Computed values

According to RPBE ΔSCF on r2SCAN+rVV10 geometries, a surface Ta atom (bonded to H and 10 Ta, and to O of the adsorbate; 0.1 Å above the adsorbate-free surface's top heavy atom) beside reacted OH (split into O (on Ta) and H (on Ta)) on bare Ta(110) (coverage 0.81 per nm²) (remark: other products may be lower) has a core-level Ta 4f7/2 binding energy (from the Fermi level, calibrated to one measured line) of 22.32 eV and a core-level Ta 4f7/2 binding-energy shift (relative to the substrate's own line) of 0.76 eV.